DFT results

Q: What does r2SCAN, harmonic give for CsSrAs (space group P4/nmm) (element: Sr)?
A: The RMS displacement of Sr along one axis at 298 K (r2SCAN) is 0.131 Å.